Within SevenNet-0 (machine-learned potential), a cadmium atom occupying a gallium lattice site in CuAu-ordered InGaSb2 (substitution level 1/8) is found to have a ΔE_sub of 0.04 eV. A bismuth atom occupying a selenium lattice site in Pb3SnSeTe3 (P4/mmm) (substitution level 1/4) was studied in MS2 (remark: doubtful: it includes the strain energy of another functional's geometry), where its ΔE_sub equals 1.50 eV. Within DFT-LDA, an arsenic atom occupying a sulfur lattice site (next to 3 Zr) in ZrMoS4 (P-6m2) (substitution level 1/16) (remark: doubtful: it includes the strain energy of another functional's geometry) is found to have a ΔE_sub of 2.55 eV. Within rev-vdW-DF2, an antimony atom occupying a tin lattice site in SnGe5Si2 (P3m1) (substitution level 1/4) is found to have a ΔE_sub of 0.42 eV. Within PET-OMat-S (machine-learned potential), an arsenic atom occupying a sulfur lattice site (site 2 of 3) in NbWS3Se (P3m1) (substitution level 1/12) (remark: doubtful: it includes the strain energy of another functional's geometry) is found to have a ΔE_sub of 1.59 eV. Within PET-OMat-S (machine-learned potential), Ag substituting for Co in fluorite-type CoSi2 (Fm-3m) (1 in 8) is found to have a ΔE_sub of 2.72 eV. A magnesium atom occupying a silver lattice site in AgCuIn4 (I422) (substitution level 1/4) was studied in r2SCAN meta-GGA (remark: doubtful: it includes the strain energy of another functional's geometry), where its ΔE_sub equals 0.09 eV. Co substituting for Mn in B2 PdMn (Pm-3m) (1 in 16) was studied in PET-OMat-S (machine-learned potential), where its ΔE_sub equals 0.81 eV. A carbon atom occupying an arsenic lattice site (site 4 of 4) in Al3BAs4 (P3m1) (substitution level 1/16) was studied in PBE+D3(BJ) (remark: doubtful: it includes the strain energy of another functional's geometry), where its ΔE_sub equals 0.93 eV. An oxygen atom occupying a nitrogen lattice site (site 5 of 6) in ScInAlN3 (P3m1) (substitution level 1/24) was studied in SevenNet-0+D3(BJ) (machine-learned potential), where its ΔE_sub equals -2.74 eV. Within PBE+D3(BJ), a lead atom occupying a bismuth lattice site (next to 4 Se and 2 Te) in BiSbSeTe2 (P1) (substitution level 1/6) is found to have a ΔE_sub of 0.05 eV. Within DFT (PBEsol), a substitutional silver impurity in Pt (Fm-3m) (substitution level 1/27) is found to have a ΔE_sub of 0.17 eV. Within r2SCAN+D4, Br substituting for Te (3-fold site) in AuAgTe4 (P2/c) (1 in 16) (remark: doubtful: it includes the strain energy of another functional's geometry) is found to have a ΔE_sub of -0.32 eV. A fluorine atom occupying an oxygen lattice site (next to 1 Si and 2 Sn) in Sn3SiO8 (Cmmm) (substitution level 1/16) was studied in DFT (PBE) (remark: doubtful), where its ΔE_sub equals 0.01 eV. A sodium atom occupying a lithium lattice site in LiH (Fm-3m) (substitution level 1/27) was studied in DFT (PBE), where its ΔE_sub equals 0.90 eV. Within DFT (PBEsol), a chlorine atom occupying an oxygen lattice site in HfGeO4 (I41/a) (substitution level 1/16) (remark: doubtful) is found to have a ΔE_sub of 5.36 eV.